DFT results

CsCl-type VMn (110) surface, thickness t = 11.9 Å
functional: PBEsol
remark: doubtful
work function: 4.85 eV

VTiCN (R3m), (11-20) surface, 7.4 Å film
functional: PBE
work function: 3.72 eV

D023 zirconium trialuminide (100) surface (I4/mmm), thickness t = 8.0 Å
functional: LDA
work function: 4.43 eV
expt.: ZrAl3 (phase not stated): work function = 3.31 eV (1400 K, approximate)

WMo2 (010) surface (Cmmm), thickness t = 19.8 Å
functional: LDA
work function: 4.93 eV

WGeSi (110) surface (I4mm), thickness t = 4.6 Å
functional: PBE
work function: 4.49 eV

Hf4TiN5 (110) surface (I4/mmm), thickness t = 6.7 Å
functional: PBEsol
work function: 2.37 eV

ScInN2 (10-10) surface (R-3m), thickness t = 4.7 Å
functional: PBE
work function: 3.60 eV

Ni2GeSi (010) surface (Pmc2_1), thickness t = 16.8 Å
functional: PBE
work function: 4.17 eV

Ba2AlSb (010) surface (Amm2), thickness t = 10.5 Å
functional: PBE+D3(BJ)
work function: 2.78 eV

NbMoB4 (11-20) surface (P6/mmm), thickness t = 4.6 Å
functional: PBE
work function: 5.24 eV

NbW (100) surface (Cmmm), thickness t = 6.4 Å
functional: PBEsol
work function: 3.96 eV

tellurium (001) surface (Pm-3m), thickness t = 16.0 Å
functional: LDA
work function: 4.87 eV
expt.: Te (phase not stated): work function = 4.95 eV (listed as electronic, not thermal, work function)

TaSnSe4, 2D sheet
functional: PBE
work function: 5.22 eV

ruthenium metal (10-10) surface, thickness t = 7.1 Å
functional: PBE
work function: 4.81 eV
expt.: work function = 4.6 eV (single crystal, (10-10) face, recommended from several methods)

Hf3TaSe8 (C2/m), 2D sheet, 1-layer-thick film
functional: PBE+D3(BJ)
work function: 4.98 eV

RuCu (10-10) surface (R-3m), thickness t = 6.0 Å
functional: PBE
work function: 4.72 eV